{"compound": "tungsten molybdenum selenide WMo3Se8", "space_group": "Pmm2", "system": "neutral Se_Mo defect (site 2 of 3), calculated in a cell of 24 atoms", "method": "PBE+D3(BJ)", "avg. 1NN radial relaxation around the defect (+ outward, − inward) [Å]": 0.094, "maximum host-atom displacement [Å]": 0.164}